DFT results

## hexagonal germanium dioxide, (Al_Ge–Vac_O) defect complex, charge 0, spin 1/2, about C1 symmetry, nucleus: O with 2 Ge at 1.74 to 1.78 Å, 1.78 Å from the atom with the most spin
r²SCAN on HSE06 geometries results
site spin magnetisation (Voronoi-cell integration): 0.127 electrons

## monoclinic HfO2 in P21/c, N on O's site next to interstitial Li, charge -1, spin 1/2, on the O site with 4 Hf at a mean 2.20 Å, about C1 symmetry, nucleus: Hf with 7 O at 2.05 to 2.24 Å, 3.41 Å from the atom with the most spin
DD-PBE0 on HSE06 geometries results
remark: this charge is never the stable one
site spin magnetisation (Voronoi-cell integration): 0.024 electrons

## cubic yttrium oxide in Ia-3, Cu_Y defect, charge 0, spin 1, on the Y site with 6 O at a mean 2.28 Å, about S6 symmetry, nucleus: Y with 6 O at 2.25 to 2.32 Å, 3.44 Å from the atom with the most spin, mean of 6 alike
DD-PBE0 on HSE06 geometries results
site spin magnetisation (Voronoi-cell integration): -0.002 electrons

## zinc-blende gallium arsenide, (O_As–Si_As) defect complex, charge -1, spin 1/2, about C1 symmetry, nucleus: Ga with 4 As at 2.45 to 2.46 Å, 4.05 Å from the atom with the most spin, the higher in isotropic coupling's size of 2 such
PBEsol on HSE06 geometries results
remark: this charge is never the stable one
site spin magnetisation (Voronoi-cell integration): 0.025 electrons

## diamond cubic silicon, (Te_Si–Te_Si) defect complex, charge +1, spin 1/2, about C3v symmetry, nucleus: Si with 4 Si at 2.35 to 2.36 Å, 4.49 Å from the atom with the most spin, mean of 3 alike
r²SCAN on HSE06 geometries results
remark: probably depends on the cell's size
site spin magnetisation (Voronoi-cell integration): 0.004 electrons

## 4H-silicon carbide in P63mc, Mo_i defect, 4H polytype, charge +2, spin 1, about Cs symmetry, nucleus: Si with 4 C at 1.77 to 2.07 Å and 1 Mo at 2.20 Å, 2.2 Å from the atom with the most spin
PBEsol on HSE06 geometries results
remark: the ground state is unsure
site spin magnetisation (Voronoi-cell integration): 0.030 electrons

## ZrSiO4 in I41/amd, vacancy of O next to a vacancy of Si, charge -3, spin 1/2, about Cs symmetry, nucleus: Si with 4 O at 1.63 to 1.64 Å, 2.93 Å from the atom with the most spin
HSE06 results
site spin magnetisation (Voronoi-cell integration): 0.007 electrons
atomic s spin population ρ_s (PAW sphere): 0.004 electrons
atomic p spin population ρ_p (PAW sphere): 0.001 electrons
d-orbital spin population in the atom's PAW sphere: 0.002 electrons

## beta-silicon nitride, Bi_Si defect, charge 0, spin 1/2, about Cs symmetry, nucleus: Si with 4 N at 1.71 to 1.73 Å, 4.22 Å from the atom with the most spin, mean of 2 alike
HSE06 results
remark: this charge is never the stable one
site spin magnetisation (Voronoi-cell integration): 0.002 electrons
atomic s spin population ρ_s (PAW sphere): 0.001 electrons
atomic p spin population ρ_p (PAW sphere): 0.001 electrons

## C (carbon) in Fd-3m, (B_C–O_C) defect complex, charge 0, spin 1/2, about Cs symmetry, nucleus: C with 4 C at 1.53 to 1.55 Å, 2.33 Å from the atom with the most spin
r²SCAN on HSE06 geometries results
site spin magnetisation (Voronoi-cell integration): 0.037 electrons

## zircon-type hafnium silicate, (Si_Hf–H_i) defect complex, charge +2, spin 1/2, about C1 symmetry, nucleus: Hf with 8 O at 2.05 to 2.56 Å, 2.15 Å from the atom with the most spin
PBEsol on HSE06 geometries results
site spin magnetisation (Voronoi-cell integration): -0.009 electrons

## β-gallium oxide, Ag_Ga defect, charge -1, spin 1/2, on the Ga site with 6 O at a mean 2.00 Å, about C1 symmetry, nucleus: Ag with 6 O at 2.08 to 2.41 Å, part of the defect and with the most spin
r²SCAN on HSE06 geometries results
site spin magnetisation (Voronoi-cell integration): 0.511 electrons

## ordered Hf0.5Zr0.5O2 in Pc, (N_O–Y_Zr) defect complex, polar orthorhombic phase, Hf and Zr in alternate (001) planes, charge +1, spin 1/2, on the O site with 2 Hf and 1 Zr at a mean 2.11 Å, about C1 symmetry, nucleus: Hf with 6 O at 2.07 to 2.29 Å and 1 N at 2.23 Å, 2.23 Å from the atom with the most spin
HSE06 results
site spin magnetisation (Voronoi-cell integration): 0.014 electrons
atomic p spin population ρ_p (PAW sphere): 0.002 electrons
d-orbital spin population in the atom's PAW sphere: 0.009 electrons

## zinc-blende InP in F-43m, O on P's site next to O on P's site, charge +1, spin 1/2, about Cs symmetry, nucleus: P with 4 In at 2.55 to 2.58 Å, 6.14 Å from the atom with the most spin
PBEsol on HSE06 geometries results
remark: this charge is never the stable one
site spin magnetisation (Voronoi-cell integration): 0.011 electrons

## monoclinic zirconia in P21/c, (La_Zr–H_i) defect complex, charge -1, spin 1/2, about C1 symmetry, nucleus: La with 7 O at 2.26 to 2.46 Å, part of the defect, 3.61 Å from the atom with the most spin
PBEsol on HSE06 geometries results
remark: this charge is never the stable one
site spin magnetisation (Voronoi-cell integration): 0.008 electrons

## wurtzite AlN in P63mc, O on N's site next to Ti on Al's site, charge -1, spin 3/2, about C1 symmetry, nucleus: Ti with 3 N at 2.06 to 2.21 Å and 1 O at 2.16 Å, part of the defect and with the most spin
r²SCAN on HSE06 geometries results
site spin magnetisation (Voronoi-cell integration): 1.870 electrons

## hexagonal lanthanum oxide, (N_O–Si_La) defect complex, charge +3, spin 1/2, on the O site with 4 La at a mean 2.39 Å, about C1 symmetry, nucleus: La with 7 O at 2.30 to 2.86 Å, 3.63 Å from the atom with the most spin
HSE06 results
site spin magnetisation (Voronoi-cell integration): 0.003 electrons
atomic p spin population ρ_p (PAW sphere): 0.001 electrons
atomic f spin population ρ_f (PAW sphere): 0.001 electrons